optB88-vdW//rev-vdW-DF2 run on reaction Cu(iPr-amd)* → Cu(CH3CH(CH2)NC(CH3)NCH(CH3)CH3)* + H* on Al-terminated θ-CuAl2(001) precovered with 2.7 CH3CH(CH2)CH3 per nm², 1.83 nm² cell, iPr-amd: N,N'-diisopropylacetamidinate (remark: the same calculation in rev-vdW-DF2 missed its lab check on clean surfaces' barriers; the surface itself rearranges; the layer rearranges into a lower form than its reference; counts from the reactant's rearranged layer; the search may have missed a lower arrangement of the layer) finished: transition-state energy relative to the adsorbed reactant = 1.90 eV
rev-vdW-DF2//r2SCAN+rVV10 run on clean AlSb(110) surface, reaction Si2H6(g) → SiH3* + SiH3* (dissociative adsorption; SiH3 goes to the Sb atom and SiH3 to the Al atom) at two bonded surface atoms (bare Al and bare Sb), A = 1.61 nm² per surface cell (remark: r2SCAN+rVV10 missed its lab check on barriers) finished: activation barrier relative to the adsorbed state = 1.38 eV, saddle-point energy relative to the separated reactants = 0.78 eV, reverse activation energy = 1.56 eV, overall energy barrier (largest rise from any state to a later one) = 1.38 eV
ωB97M-V//r2SCAN+rVV10 run on Si0.5Ge0.5(100) with an Si-OH and an Ge-H end to every dimer, on alternate sides of the row, etch step (*GeH)(*Si)2Si(OH) + H2O(g) → (*Si)2Si(OH)2 + *GeH2 (H2O breaking the Si-Ge dimer bond), initial-state d(Si–O) = 1.66 Å, d(Si–Si) = 2.35, 2.37 Å, d(Si–Ge) = 2.47 Å, 1.22 nm² surface cell (remark: not checked against measurements; one random arrangement of the alloy) finished: ΔE_ads before reaction (negative if bound) = -0.61 eV, reaction energy with the separated reactants as the zero of energy = -1.13 eV
r2SCAN ΔSCF on r2SCAN+rVV10 geometries run on α-Al2O3 (0001) (hydroxylated, bridging OH: 15.3 nm⁻²), Cl atom (in Cl4Si2; bonded to Si; accepting an H bond from O; one of 3 alike) of the adsorbed product of the step O-H* + O-Si(SiCl3)Cl2* → (O)2Si(SiCl3)Cl* + HCl (earlier: Si2Cl6 binds at O-H and loses Cl as HCl; SiCl3 = trichlorosilyl), adsorbate coverage of 0.73 per nm² (remark: not checked against measurements; the product may have lower forms) finished: ΔBE(Cl 2p3/2) vs. Cl bonded to Si in Si2Cl6(g) = -2.07 eV, Cl 2p3/2 CLS in the initial-state approximation, relative to Cl bonded to Si in isolated Si2Cl6 molecules = -1.22 eV, final-state contribution to the Cl 2p3/2 core-level shift relative to Cl bonded to Si in gas-phase Si2Cl6 = -0.85 eV